Calculated properties

Calculations on Hf3Sb on amorphous SiO2 with r2SCAN with HSE06 band edges (remark: a learned potential made the glass; doubtful) yield a hole barrier of 5.21 eV. With r2SCAN with hybrid band edges, we obtain for amorphous Al0.6B0.4O0.6N0.6 on GaN (remark: a learned potential made the glass) a hole barrier of -0.105 eV. With r2SCAN with HSE06 band edges, we obtain for the Ca3V/a-HfO2 interface (remark: a learned potential made the glass; doubtful) a hole barrier of 4.64 eV. With r2SCAN+rVV10 with HSE06 band edges, we obtain for the Pd (111)/monolayer PbI2 contact (remark: the sheet didn't stay whole; this method failed a lab check: a barrier's change between two contacts, against spectra) a hole barrier of 1.80 eV.